DFT results

| Formula | Symmetry | Case | Functional | Remark | Largest paramagnetic-state d-shell local moment at long times [μB] | Highest instantaneous on-site magnetic moment of the d electrons [μB] |
|---|---|---|---|---|---|---|
| Mn2Pd4SnSb | R-3m | Cd substituting for Sb, 1 in 4 | PBEsol+DMFT | - | 4.015 | 4.088 |
| rubidium tetrachloromanganate(II) | I4/mmm, #139 | point defect Br(Cl) (next to 1 Mn), substitution level 1/16 | PBEsol+DMFT | - | 4.863 | 4.876 |
| VNiP | P-62m | O substituting for P (3-fold site), 1 in 9 | PBEsol+DMFT | - | 0.881 | 2.124 |
| MnCr2WO8 | Cmmm, #65 | - | PBEsol+DMFT | not the ground state | 2.963 | 3.121 |